Calculated properties

| compound | symmetry | case | method | effective mass of electrons [m_e] |
|---|---|---|---|---|
| CsNaO4Os | I-4 | uniaxial [001] strain of -1% | DFT-PBEsol | 3.48 |
| C7H6Cl4N2O2 | Cc | at 2 GPa | HSE06+D3 | 3.43 |